Within PBEsol on HSE06 geometries, a complex of a niobium-for-zirconium substitution and a chlorine-for-oxygen substitution in monoclinic ZrO2 (charge +1, spin 1/2, on the O site with 3 Zr at a mean 2.09 Å, about C1 symmetry, nucleus: Zr with 7 O at 2.05 to 2.26 Å, 3.48 Å from the atom with the most spin) (remark: not checked against measurements) is found to have a CQ(⁹¹Zr) of -21.6 MHz.